Simulation summary

BaAg (space group Cmcm, No. 63); DFT-r2SCAN; reflectance (450 nm): 43 %; reflectance (550 nm): 49 %; reflectance (633 nm): 54 %; reflectance (650 nm): 55 %
BaCu4SbAs2 (space group P4/mmm, No. 123); DFT-r2SCAN; mean Bader charge (Ba): 1.34 e; mean Bader charge (Cu): 0.12 e; mean Bader charge (Sb): -0.11 e; mean Bader charge (As): -0.86 e
ScHfSnC (space group P63mc); DFT-r2SCAN; nearest neighbours (Hf–C): 2.26 Å; nearest neighbours (Sc–C): 2.31 Å; nearest neighbours (Hf–Sn): 3.09 Å
Ba2RuF8 (space group C2/m, No. 12); DFT-r2SCAN; gap slope with pressure: -7.0 meV/GPa; calculated gap slope with log volume: 0.34 eV; calculated least direct gap slope with log volume: 0.32 eV; log moment slope with log volume: 0.03; hydrostatic bulk modulus: 49.3 GPa
CaLa3Y2Te6 (space group C2/m, No. 12); r2SCAN+rVV10; formation energy: -1.75 eV per atom
LiLaPdGe2 (space group I-4m2); DFT-r2SCAN; field gradient Vzz (Li): -0.02 ×10²¹ V/m²; field gradient Vzz (La): 4.98 ×10²¹ V/m²; field gradient's asymmetry (La): 0.00; quadrupole coupling size (La): 24.8 MHz; highest NQR line (La): 5.31 MHz; field gradient Vzz (Pd): -0.58 ×10²¹ V/m²
Hf3NbFe8 (space group R3m, No. 160); DFT-r2SCAN; nearest neighbours (Fe–Fe): 2.46 Å; nearest neighbours (Hf–Fe): 2.87 Å; nearest neighbours (Nb–Fe): 2.89 Å
Ta3WRu (space group Cmcm); DFT-r2SCAN; states at the Fermi level per eV per atom of its element (Ta 5d): 0.23; states at the Fermi level per eV per atom of its element (W 5d): 0.17; states at the Fermi level per eV per atom of its element (Ru 4d): 0.19